We ran RPBE//r²SCAN+rVV10 on a neutral As atom on Si's site in clean Si(001)-2×1, strained by −1.5% in its plane (in-plane supercell area of 2.29 nm²) (remark: r2SCAN+rVV10 missed its lab check; a carrier lies partly on the slab's underside; may include the trapping of the dopant's carrier) and found that its segregation energy, ninth to sixth atomic layer, negative values favorable is -0.1 eV.
When a neutral Si atom on C's site in H-covered diamond(001)-2×1 (1.01 nm² cell) is calculated with rev-vdW-DF2//r²SCAN+rVV10 (remark: r2SCAN+rVV10 missed its lab check), the sixth-layer segregation energy, referenced to the ninth layer, negative if favourable is -0.02 eV.